Calculated properties

1. Cu1 K2 Nb1 Se4 [Fddd], absolute temperature 300 K: r2SCAN+rVV10 upper cut-off frequency enclosing 50% of the integrated spectral thermal conductivity κ(ω) 35 1/cm, upper cut-off frequency enclosing 90% of the integrated spectral thermal conductivity κ(ω) 110 1/cm
2. Au2 Ca1 O4 [I4_1/a]: DFT-r2SCAN electronic dielectric constant 6.12, ε_ionic 4.19, optical refractive index 2.47, linear birefringence 0.321, reflectivity below the band gap 0.180, optical polarizability 13.7 Å³ per formula unit